Formula	Case	Method	Remark	Result
α-cristobalite SiO$_{2}$(101) surface with 4.9 single silanol groups per nm²	N atom (in C4H11N2, which has no bond to the surface; bonded to H and 2 C; donating an H bond to O; N-C 1.32 to 1.46 Å) of reacted N,N'-dimethylacetamidine (turned into C4H11N2 (with H from the slab, with no bond to the surface)), coverage 0.61 × 10¹⁴ cm⁻²	PBEsol ΔSCF on r2SCAN+rVV10 geometries	not checked against measurements; other products may be lower	core-level N 1s binding-energy shift (relative to N bonded to H and 2 C in gaseous HMe-amd) 0.59 eV
Ru(0001) with a quarter monolayer of atomic oxygen adsorbed at hcp hollows in a (2×2) arrangement	N atom (bonded to 3 Ru of the surface) of adsorbed atomic N, coverage 0.99 × 10¹⁴ cm⁻²	PBEsol ΔSCF on r2SCAN+rVV10 geometries	not checked against measurements	core-level N 1s binding-energy shift (relative to N bonded to 3 H in gaseous NH3, after adding the adsorbate-free surface's work function) -3.03 eV
beta-Si$_{3}$N$_{4}$	substitutional S on the N site (S$_{\mathrm{N}}$), charge -3, on the N site with 3 Si at 1.73 to 1.74 Å, atom: N with 3 Si at 1.70 to 1.98 Å, 2.9 Å from the defect	PBEsol ΔSCF on r2SCAN geometries	such values missed their lab check	core-level N 1s binding-energy shift (relative to the same site in the perfect crystal) -2.43 eV; core-level N 1s binding-energy shift (relative to the mean over N's sites in the perfect crystal) -2.33 eV
hydroxylated (-111) surface of monoclinic HfO$_{2}$ with 2.3 terminal and 2.3 bridging OH groups per nm²	N atom (bonded to 3 C; one of 2 alike) of intact adsorbed 1,3-dimethylimidazol-2-ylidene, coverage 0.76 × 10¹⁴ cm⁻²	r2SCAN ΔSCF on r2SCAN+rVV10 geometries	not checked against measurements	core-level N 1s binding-energy shift (relative to N bonded to 3 C in gaseous IMe) 0.49 eV; initial-state part of the N 1s shift (relative to N bonded to 3 C in gaseous IMe) 1.70 eV; final-state (screening) part of the N 1s shift (relative to N bonded to 3 C in gaseous IMe) -1.21 eV